With CHGNet 0.3.0 (machine-learned potential), we obtain for Pd2AgZn (Fm-3m) (at 16 GPa) (remark: without LO-TO splitting) a highest-frequency Γ mode without LO–TO splitting of 194 1/cm.
With AM05, we obtain for B2NP (#115) (remark: without LO-TO splitting) a highest-frequency Γ mode without LO–TO splitting of 924 1/cm.
Calculations on Ga7P3N2Sb2 (R3m) with DFT (r2SCAN) (remark: without LO-TO splitting) yield a highest-frequency Γ mode without LO–TO splitting of 616 1/cm.
Calculations on KNa2P (#160) with DFT-PBEsol (remark: without LO-TO splitting) yield a highest-frequency Γ mode without LO–TO splitting of 236 1/cm.
With DFT (r2SCAN), we obtain for Cu4AlGaS6 (#8) (remark: without LO-TO splitting) a highest-frequency Γ mode without LO–TO splitting of 445 1/cm.
Calculations on InAlP2 (#122) (biaxially strained by -3% in the (001) plane) with rVV10 (remark: without LO-TO splitting) yield a highest-frequency Γ mode without LO–TO splitting of 443 1/cm.
Calculations on SnTiTe4 (#10) (under an applied pressure of 1.5 GPa) with rVV10 (remark: without LO-TO splitting) yield a highest-frequency Γ mode without LO–TO splitting of 232 1/cm.
Calculations on In5GaN2Bi4 (#5) with PET-OMat-S (machine-learned potential) (remark: without LO-TO splitting) yield a highest-frequency Γ mode without LO–TO splitting of 489 1/cm.
Calculations on ScNi4Pb (#65) with hybrid DFT (HSE06) (remark: without LO-TO splitting) yield a highest-frequency Γ mode without LO–TO splitting of 326 1/cm.
Calculations on MgLaPd2Ge2 (#164) with SevenNet-l3i5 (machine-learned potential) (remark: without LO-TO splitting) yield a highest-frequency Γ mode without LO–TO splitting of 223 1/cm.
Calculations on Hg2OS (#8) with SevenNet-l3i5 (machine-learned potential) (remark: without LO-TO splitting) yield a highest-frequency Γ mode without LO–TO splitting of 373 1/cm.
With DFT (r2SCAN), we obtain for VRh3 (Pm-3m) (+1.5% uniaxial strain along [111]) (remark: without LO-TO splitting) a highest-frequency Γ mode without LO–TO splitting of 239 1/cm.